Computed values

## Ni₃CoSrO₈ (space group R3̄m)
HSE06 hybrid DFT results
density of states within about 0.4 eV of the Fermi level: 0.200 states/eV per atom
spin polarisation near the Fermi level: 100 %
largest spin moment on one atom: 0.456 μB

## ordered Hf₀.₇₅Zr₀.₂₅Se₀.₇₅Te₁.₂₅ (space group P3m1), P = 4 GPa
DFT-LDA results
density of states within about 0.4 eV of the Fermi level: 0.283 states/eV per atom

## FePb4 (space group P4/mcc)
HSE06 hybrid DFT results
remark: doubtful
density of states within about 0.4 eV of the Fermi level: 0.396 states/eV per atom
highest zone-centre vibration of the computed cell: 165.2 cm⁻¹

## Pt2PdMn3 (space group P3m1), spins alternating (11-20) planes
HSE06 hybrid DFT results
density of states within about 0.4 eV of the Fermi level: 0.360 states/eV per atom
largest spin moment on one atom: 4.386 μB
energy relative to the ferromagnetic start: -191.1 meV per Mn atom

## ReW₃S₈ (space group P6̄m2)
rev-vdW-DF2 results
density of states within about 0.4 eV of the Fermi level: 0.279 states/eV per atom

## ordered Nb₃As₀.₇₅P₀.₂₅ (space group Fm3̄)
DFT (PBEsol) results
remark: doubtful: the average over energy may be far from the value at the Fermi level itself, and can even change the other way
density of states within about 0.4 eV of the Fermi level: 0.653 states/eV per atom

## Mn₂ScB₆ (space group Immm), NSP calculation
DFT-LDA results
density of states within about 0.4 eV of the Fermi level: 0.480 states/eV per atom

## WV₂CrN₄ (space group P6̄m2), P6̄m2 chemical order, 9% hetero-pairs
MS0 results
density of states within about 0.4 eV of the Fermi level: 0.523 states/eV per atom